Computed values

We ran PBEsol ΔSCF on r²SCAN geometries on a defect pair of an O-site vacancy and an interstitial H atom (V_O–H_i) in C-type Sc2O3 (charge +1, atom: Sc with 5 O at 2.04 to 2.14 Å and 1 H at 2.17 Å, 2.2 Å from the defect) (remark: such values missed their lab check, which had only other elements; the H fills the vacancy) and found that its ΔEB(Sc 2p) relative to the same site in the perfect lattice is 0.23 eV and its ΔEB(Sc 2p) relative to the perfect-crystal Sc site average is 0.21 eV.
We ran r²SCAN ΔSCF on Be on Ga's site next to Sc on Ga's site in wurtzite GaN (P63mc) (charge -1, atom: Sc with 4 N at 2.04 to 2.11 Å, part of the defect) (remark: such values missed their lab check, which had only other elements) and found that its Sc 2p XPS chemical shift vs. Sc on the Ga site (q = 0) is -0.44 eV, its initial-state component of the Sc 2p XPS chemical shift, referenced to scandium substituting for gallium in the 0 charge state is -0.42 eV and its final-state contribution to the Sc 2p core-level shift relative to Sc on the Ga site in charge state 0 is -0.02 eV.